Calculated properties

amorphous InGaZnO4 of low density (5.53 g/cm³), Zn atom (bonded to 5 O; 3.75 Å from the defect) at an O vacancy (charge +2; the missing O was bonded to 2 In, 1 Ga and 1 Zn; nearest metals Ga at 2.2 Å, In at 2.3 Å, In at 2.6 Å, Zn at 3.7 Å and Zn at 3.7 Å) by DFT-r2SCAN (remark: such values missed their lab check; a learned potential made the glass; includes a lasting rearrangement of the glass; the sign means little, as η is near 1) → quadrupole coupling C_Q of ⁶⁷Zn -18.4 MHz, field-gradient asymmetry η 0.97
a-InGaZnO (In:Ga:Zn = 1:1:2), Zn atom (bonded to 4 O; 3.77 Å from the defect) at an O vacancy holding two H (charge +2; as one H on metal and a hydroxyl; the missing O was bonded to 2 In and 2 Zn; nearest metals In at 2.0 Å, Zn at 2.5 Å, In at 2.8 Å, Zn at 3.1 Å and Zn at 3.5 Å) by HSE06 on r²SCAN geometries (remark: such values missed their lab check; a learned potential made the glass) → quadrupole coupling C_Q of ⁶⁷Zn -19.3 MHz
indium zinc oxide (amorphous, 1 In per 3 Zn), Zn atom (bonded to 5 O; to 4 O without the defect; 3.38 Å from the defect) at an O vacancy (charge +2; the missing O was bonded to 1 In and 3 Zn; nearest metals Zn at 2.0 Å, Zn at 2.3 Å, In at 2.6 Å, Zn at 2.7 Å and Zn at 3.3 Å) by HSE06 on r²SCAN geometries (remark: such values missed their lab check; a learned potential made the glass) → quadrupole coupling C_Q of ⁶⁷Zn 19.0 MHz
a-InGaZnO (In:Ga:Zn = 1:3:6), Zn atom (bonded to 4 O; to 5 O without the defect; 2.11 Å from the defect) at an O vacancy (charge 0; the missing O was bonded to 1 Ga and 3 Zn; nearest metals Zn at 2.1 Å, Zn at 2.1 Å, Zn at 2.5 Å, Ga at 2.6 Å and Ga at 3.1 Å) by LAK on r²SCAN geometries (remark: such values missed their lab check; a learned potential made the glass) → quadrupole coupling C_Q of ⁶⁷Zn 23.0 MHz
indium zinc oxide (amorphous, 1 In per 5 Zn), Zn atom (bonded to 4 O; to 5 O without the defect; 2.12 Å from the defect) at an O vacancy (charge 0; the missing O was bonded to 1 In and 3 Zn; nearest metals Zn at 1.7 Å, Zn at 1.8 Å, Zn at 2.1 Å, In at 2.2 Å and Zn at 2.9 Å) by LAK on r²SCAN geometries (remark: such values missed their lab check; a learned potential made the glass; it may ionize in a larger cell) → quadrupole coupling C_Q of ⁶⁷Zn 28.0 MHz
a-InGaZnO (In:Ga:Zn = 1:1:4), Zn atom (bonded to 5 O; 3.07 Å from the defect) at an O vacancy (charge +2; the missing O was bonded to 1 In and 3 Zn; nearest metals Zn at 2.4 Å, Zn at 2.4 Å, Zn at 2.4 Å, In at 2.6 Å and Zn at 3.1 Å) by DFT-r2SCAN (remark: such values missed their lab check; a learned potential made the glass; includes a lasting rearrangement of the glass) → quadrupole coupling C_Q of ⁶⁷Zn 23.1 MHz, field-gradient asymmetry η 0.29